Within r2SCAN, Rb4Hg3F10 in I4/mmm is found to have a ΔHf of -2.25 eV/atom.

Within r2SCAN, TaNi₂Pt₅ in Pbam is found to have a ΔHf of -0.40 eV/atom.

Co₂Ni₃Pt₄ in C2/m was studied in r2SCAN, where its ΔHf equals -0.09 eV/atom.

Li₄SrCu₃F₁₂ in Im3̄ was studied in r2SCAN+U, where its ΔHf equals -2.77 eV/atom.